DFT results

Cu₂CdSiSe₄ (I4̄), +2.4% biaxial (001) strain at constant perpendicular cell length by PBEsol => mean distance to the nearest neighbour 2.412 Å, shortest distance from Cd to its first shell of neighbours 2.649 Å, longest distance from Cd to its first shell of neighbours 2.649 Å
TiMoN (I4̄m2), lattice parameters set to WMoN values by r2SCAN => mean distance to the nearest neighbour 2.085 Å, mean distance from the Ti site to its 3 nearest neighbours 2.122 Å
RbAu₃S₂ (C2/m), -2.25% [010] uniaxial strain, lateral dimensions fixed by r2SCAN => mean distance to the nearest neighbour 2.472 Å, shortest distance from S to its first shell of neighbours 2.296 Å, longest distance from S to its first shell of neighbours 2.318 Å
indium niobate (InNbO₄) (Pnna), lattice parameters set to BiNbO₄ values by PBE => mean distance to the nearest neighbour 1.931 Å, mean distance from the In site to its 4 nearest neighbours 2.118 Å
pyrite-type ruthenium disulphide, +1.5% biaxial (001) strain at constant perpendicular cell length by r2SCAN => mean distance to the nearest neighbour 2.257 Å, shortest distance from S to its first shell of neighbours 2.201 Å, longest distance from S to its first shell of neighbours 2.392 Å
nickel monoxide (NiO) (Fm3̄m), +2.4% biaxial (001) strain at constant perpendicular cell length by PBE (remark: not the ground state) => mean distance to the nearest neighbour 2.103 Å, shortest distance from Ni to its first shell of neighbours 2.103 Å, longest distance from Ni to its first shell of neighbours 2.153 Å
alpha-anhydrous zinc sulfate, -3% biaxial (100) strain at constant perpendicular cell length by PBE => mean distance to the nearest neighbour 1.568 Å, shortest distance from Zn to its first shell of neighbours 1.988 Å, longest distance from Zn to its first shell of neighbours 2.258 Å
Ba₂ZrHfO₆ (P4/mmm), lattice parameters set to Ba₂ZrTiO₆ values by PBEsol => mean distance to the nearest neighbour 2.210 Å, mean distance from the Hf site to its 6 nearest neighbours 2.043 Å